First-principles data

DFT-r2SCAN predicts that the (21-33) twin boundary in hcp Hf (remark: not checked against measurements) has an energy per unit area to cleave the defect-free crystal along the boundary planes of 4.22 J m-2. ωB97M-V//ωB97X-D3(BJ) predicts that the electron-attachment-induced cleavage of vapor-phase Re(O)H into neutral ReO and the atomic hydrogen anion (remark: not checked against measurements; a ground state's spin is unsure; lacks the spin-orbit correction) has a thermodynamic threshold energy at 0 K of 2.33 eV. LAK on r2SCAN geometries gives an O atom (neighbours Ga at 1.82 Å (which has 4 O), Ga at 1.97 Å (6 O), Ga at 2.01 Å (4 O); 2.64 Å from the defect) at an O vacancy (charge +1; the missing O was bonded to 3 Ga; nearest metals Ga at 1.9 Å, Ga at 2.1 Å, Ga at 2.2 Å, Zn at 2.9 Å and Ga at 3.0 Å) in amorphous Ga-Zn oxide (Ga:Zn = 5:1) (remark: not checked against measurements; a learned potential made the glass; it may ionize in a larger cell; this form is never the stable one in HSE06) a ¹⁷O a<sub>iso</sub> of -91.0 MHz, a principal ¹⁷O hyperfine coupling constant of smallest magnitude of -82.0 MHz, a ¹⁷O HFC tensor principal value of intermediate magnitude of -83.0 MHz and an oxygen-17 principal hyperfine parameter A of largest magnitude of -109 MHz. r2SCAN+rVV10 predicts that wurtzite GaN with Sr on 4.17% of the cation sites and Sn on 4.17% of the cation sites (stress-free, one quasi-random Ga44Sr2Sn2N48 cell) (remark: not checked against measurements) has a static relative permittivity ε<sub>r</sub> normal to c at constant strain of 10.05 and a static k value along c at fixed strain of 11.26. B2GP-PLYP-D3(BJ)//ωB97X-D3(BJ) gives the dipolar dissociation (DD) channel e⁻ + Ga(O)H → O⁻ + [GaH]⁺ + e⁻ (gas phase) (remark: not checked against measurements) a thermodynamic threshold energy at 0 K of 11.43 eV. transition-state theory on ωB97M-V//r2SCAN+rVV10 gives the reaction SiH4 → SiH3* + H* (opening one of the surface's Si-O bonds) on dehydrated amorphous SiO<sub>2</sub> with 1.4 free OH groups per nm² and strained, exposed Si atoms (1.45 nm² supercell, gas pressure 10 Pa) (remark: r2SCAN+rVV10 missed its lab check on sticking probabilities; one patch of a glass that a learned potential made; the product can fall back, so it assumes a further step that takes 1 s; the slab has a lower form) a common logarithm of the net per-site reaction rate in s⁻¹ at 150 °C, competition from other reactions ignored of -1.0, a common logarithm of the net per-site reaction rate in s⁻¹ at 250 °C, competition from other reactions ignored of -0.6, a common logarithm of the net per-site reaction rate in s⁻¹ at 350 °C, competition from other reactions ignored of -0.6 and a common logarithm of the net per-site reaction rate in s⁻¹ at 450 °C, competition from other reactions ignored of -1.9. rev-vdW-DF2 gives Ru(10-15) with an adlayer of C atoms (simulation cell of 1.35 nm² in the surface plane) (remark: lies above a mixture of thinner and denser layers in rev-vdW-DF2) an adlayer formation energy per adsorbate at 5.9/nm², with gaseous CH<sub>4</sub> and H<sub>2</sub> as reference states of 1.30 eV. r2SCAN with HSE06 band edges + a hydrogenic model with r2SCAN's band mass gives B on Zn's site in wurtzite ZnO [P63mc] (in the growth that favours it most, with chemical potentials relative to the elements of -1.73 eV for B and 0 eV for Zn) (remark: not checked against measurements) a formation energy E<sub>f</sub> of the defect with charge 0 for a Fermi level at the top of the valence band of 1.03 eV. DFT-r2SCAN gives the V_Al–C complex in AlRu [Pm-3m] (C adjacent to 4 Ru and 1 Al) (remark: rough, from a coarse k-mesh) a V<sub>rel</sub> of -1.5 Å3. PBEsol on HSE06 geometries gives interstitial Zr in monoclinic ZrO2 [P21/c] (charge -1, spin 1/2, about C1 symmetry, nucleus: Zr with 7 O at 2.10 to 2.36 Å and 1 Zr at 2.63 Å, 5.11 Å from the atom with the most spin) (remark: hardly checked against measurements for such a metal; much of the isotropic part may be the PAW potential's error; the isotropic part is numerically unsure by about 3 MHz; the orbital term is left out, and may be large; the isotropic part lacks core polarization) an isotropic ⁹¹Zr HFCC of 14.4 MHz. DFT-HSE06 gives a Ni interstitial in monoclinic HfO<sub>2</sub> [P2<sub>1</sub>/c] (charge +1, spin 1/2, about Ci symmetry, nucleus: Hf with 7 O at 2.04 to 2.25 Å, 3.78 Å from the atom with the most spin, mean of 2 alike) (remark: hardly checked against measurements for such a metal; the isotropic part lacks core polarization) an A<sub>iso</sub>(¹⁷⁷Hf) of 1.26 MHz and a dipolar ¹⁷⁷Hf hyperfine coupling constant T (A∥ = a<sub>iso</sub> + 2T) of 0.31 MHz. DFT-r2SCAN gives a single interstitial Rh atom in a-Ru<sub>50</sub>Zr<sub>50</sub> (relaxed from the largest voids, site-averaged) (remark: a learned potential made the glass) a q<sub>Bader</sub>(Rh) at the energy minimum of -1.33 e, an atoms-in-molecules (AIM) volume of Rh at its stable site of 21.2 Å3, a magnetic moment of Rh at rest of 0.0 μB and a distance from Rh to its nearest neighbor at rest of 2.57 angstrom.